Calculated properties

We ran vdW-DF3-opt2 on Ti₆CuGa₂(101̄0) surface [P6̄2m, no. 189] (thickness t = 6.3 Å) (remark: doubtful: it includes the strain energy of another functional's geometry) and found that its specific surface energy is 2.23 J m-2.

We ran SevenNet-0 (machine-learned potential) on Y₆Bi₅Te(010) surface [C2/m, no. 12] (thickness t = 6.6 Å) and found that its specific surface energy is 0.79 J m-2.

We ran HSE06 on the (110) surface of Ca2RuRhO6 [C2/m] (8.9 Å film) (remark: doubtful: it includes the strain energy of another functional's geometry) and found that its specific surface energy is 1.67 J m-2.

We ran HSE06 on cadmium orthosilicate(001) surface [Fddd, no. 70] (thickness t = 11.8 Å) and found that its specific surface energy is 0.84 J m-2.

When Co₂Ag₂Cu(001) surface [C2/m, no. 12] (thickness t = 5.5 Å) is calculated with HSE12s (remark: doubtful: it includes the strain energy of another functional's geometry), the specific surface energy is 1.02 J m-2.

We ran HSE06 on the (010) surface of Fe3PdNi6 [P21/m] (8.1 Å film) (remark: doubtful: it includes the strain energy of another functional's geometry) and found that its specific surface energy is 1.65 J m-2.

When Ru₂RhAl₃(110) surface [P4/mmm, no. 123] (thickness t = 6.3 Å) is calculated with HISS+SOC (remark: doubtful: it includes the strain energy of another functional's geometry), the specific surface energy is 2.52 J m-2.

When the (100) surface of Ca4BiTe2Br [I4/mmm] (12.5 Å film) is calculated with r²SCAN+D3(BJ)-ATM+SOC (remark: doubtful: it includes the strain energy of another functional's geometry), the specific surface energy is 0.46 J m-2.

When PdAu₂Al₆(100) surface [Immm, no. 71] (thickness t = 4.2 Å) is calculated with r2SCAN, the specific surface energy is 1.30 J m-2.

When Nb₂Ru₆B(111) surface [Fm3̄m, no. 225] (thickness t = 18.2 Å) is calculated with PET-OMat-S (machine-learned potential), the specific surface energy is 2.31 J m-2.

When FePd₂Zn(110) surface [P4/mmm, no. 123] (thickness t = 7.8 Å) is calculated with PBEsol, the specific surface energy is 1.85 J m-2.

When V₄W₃Cr(110) surface [P4/mmm, no. 123] (thickness t = 8.5 Å) is calculated with r²SCAN+rVV10, the specific surface energy is 3.39 J m-2.

We ran vdW-DF3-opt1 on YScPd₂(110) surface [Fm3̄m, no. 225] (thickness t = 4.8 Å) (remark: doubtful: it includes the strain energy of another functional's geometry) and found that its specific surface energy is 1.19 J m-2.

We ran rMS-RPBEl on the (110) surface of ZrBi [P4/nmm] (11.2 Å film) (remark: doubtful: it includes the strain energy of another functional's geometry) and found that its specific surface energy is 0.69 J m-2.

When Sr₂Ag(100) surface [Pnma, no. 62] (thickness t = 8.8 Å) is calculated with r²SCAN+SOC, the specific surface energy is 0.46 J m-2.

When Sc₃Pt₄In(101̄0) surface [R3̄m, no. 166] (thickness t = 6.6 Å) is calculated with PBEsol, the specific surface energy is 1.52 J m-2.